DFT results

formula  system  method  remark  interaction energy at a separation of 0.25 Å [eV]  interaction energy at a separation of 0.3 Å [eV]  interaction energy at a separation of 0.35 Å [eV]  interaction energy at a separation of 0.4 Å [eV]  interaction energy at a separation of 0.45 Å [eV]  interaction energy at a separation of 0.5 Å [eV]
isolated neutral Li–N atom pair  lowest electronic state found, relative to the separate atoms  scalar-relativistic MP2  not checked against measurements  368.3  243.2  165.3  115.4  82.67  60.85